First-principles data

Calculations on Rb<sub>5</sub>AuO<sub>2</sub> (Cmcm) with r²SCAN+rVV10 yield a volume per atom of 31.0 A^3/atom.

With r2SCAN meta-GGA, we obtain for Rb2TeF7 (C2/c) a volume per atom of 17.1 A^3/atom.

Calculations on SrMgIn (P-62m) with r2SCAN meta-GGA yield a volume per atom of 30.7 A^3/atom.

Calculations on Na4Ce2Cl9 (P-3c1) with r²SCAN+U yield a volume per atom of 27.7 A^3/atom.

Calculations on LaAu<sub>5</sub>Ga<sub>2</sub>Sn (P4/mmm) with r2SCAN meta-GGA yield a volume per atom of 20.1 A^3/atom.

Calculations on CaEuNBr (R3m) with r2SCAN meta-GGA yield a volume per atom of 21.5 A^3/atom.

With r2SCAN meta-GGA, we obtain for K<sub>2</sub>Np<sub>2</sub>S<sub>5</sub> (Cmce) a volume per atom of 24.9 A^3/atom.

With r2SCAN meta-GGA, we obtain for Fe<sub>3</sub>Pd<sub>13</sub> (Amm2) a volume per atom of 14.6 A^3/atom.

Calculations on Ca<sub>6</sub>Zn<sub>5</sub>Si (Cmmm) with r2SCAN meta-GGA yield a volume per atom of 24.1 A^3/atom.

Calculations on Fr<sub>2</sub>TlCl<sub>3</sub> (R-3c) with r²SCAN+rVV10 yield a volume per atom of 39.1 A^3/atom.

With r²SCAN+rVV10, we obtain for Tl2Ba2USe6 (C2/m) a volume per atom of 34.6 A^3/atom.

With r2SCAN meta-GGA, we obtain for La<sub>3</sub>Ag<sub>2</sub>Al (P4/mmm) a volume per atom of 27.7 A^3/atom.

With r2SCAN meta-GGA, we obtain for CaIn<sub>2</sub>Ga (I4/mmm) a volume per atom of 24.1 A^3/atom.

With r²SCAN+U, we obtain for Fe2Cr(PO4)3 (R-3c) a volume per atom of 11.7 A^3/atom.

Calculations on Ba2CuZnCr2F14 (C2/c) with r²SCAN+U yield a volume per atom of 13.0 A^3/atom.

With r2SCAN meta-GGA, we obtain for LaMg<sub>2</sub>Co (Cmcm) a volume per atom of 23.0 A^3/atom.